- reaction Cu(cod)* → Cu(cyclo[CCH2CH2CHCHCH2CH2CH])* + H* on Al-terminated θ-CuAl2(001), cod: 1,5-cyclooctadiene: rev-vdW-DF2 TS C···H distance (bond cleavage) 1.87 Å, magnitude of the TS imaginary frequency with the slab atoms held fixed 707 cm-1, net QTAIM charge on the adsorbate in the transition state -2.29 e, ZPVE correction to the forward barrier height -0.17 eV
- CH2C(C)O + O → CHC(C)O + OH reaction with all species adsorbed on Mo(110): rev-vdW-DF2 TS C···H distance (bond cleavage) 1.68 Å, forming H-O bond distance at the TS 1.11 Å, magnitude of the TS imaginary frequency with the slab atoms held fixed 781 cm-1, net QTAIM charge on the adsorbate in the transition state -2.65 e, ZPVE correction to the forward barrier height -0.15 eV
- reaction Ir(chd)* → Ir(cyclo[CH2CHCHCHCHCH])* + H* on Ir(211), chd: 1,3-cyclohexadiene: rev-vdW-DF2 (remark: the barrier may be far too high, as the path may not begin at the reactant's lowest pose) TS C···H distance (bond cleavage) 1.49 Å, magnitude of the TS imaginary frequency with the slab atoms held fixed 733 cm-1, net QTAIM charge on the adsorbate in the transition state 0.17 e, ZPVE correction to the forward barrier height -0.09 eV
- the reaction CH3CNHCH* → CH3CNHC* + H* on Rh(111): rev-vdW-DF2 TS C···H distance (bond cleavage) 1.57 Å, magnitude of the TS imaginary frequency with the slab atoms held fixed 797 cm-1, net QTAIM charge on the adsorbate in the transition state -0.16 e, ZPVE correction to the forward barrier height -0.17 eV
- reaction Ru(PhEt)(chd)* → Ru(cyclo[CH2CHCHCHCHCH])(PhEt)* + H* on Ru(0001) precovered with 7.5 NH per nm², 1.59 nm² cell, PhEt: ethylbenzene, chd: 1,3-cyclohexadiene: rev-vdW-DF2 TS C···H distance (bond cleavage) 1.63 Å, magnitude of the TS imaginary frequency with the slab atoms held fixed 691 cm-1, net QTAIM charge on the adsorbate in the transition state -0.18 e, ZPVE correction to the forward barrier height -0.19 eV
- the reaction C2H5* → CH3CH* + H* on Al/Ni-terminated NiAl(110): rev-vdW-DF2 TS C···H distance (bond cleavage) 1.88 Å, magnitude of the TS imaginary frequency with the slab atoms held fixed 601 cm-1, net QTAIM charge on the adsorbate in the transition state -0.93 e, ZPVE correction to the forward barrier height -0.16 eV
- CH3CH(CH3)CH3* → CH3C(CH3)CH3* + H* on Ru/Si-terminated RuSi(110) with the CsCl structure: rev-vdW-DF2 TS C···H distance (bond cleavage) 1.80 Å, magnitude of the TS imaginary frequency with the slab atoms held fixed 397 cm-1, net QTAIM charge on the adsorbate in the transition state -0.16 e, ZPVE correction to the forward barrier height -0.13 eV
- the reaction cyclo[CH2CH2CH2CH2CH2]* → cyclo[CH2CH2CH2CH2CH]* + H* on Ni(111): rev-vdW-DF2 TS C···H distance (bond cleavage) 1.63 Å, magnitude of the TS imaginary frequency with the slab atoms held fixed 805 cm-1, net QTAIM charge on the adsorbate in the transition state -0.10 e, ZPVE correction to the forward barrier height -0.15 eV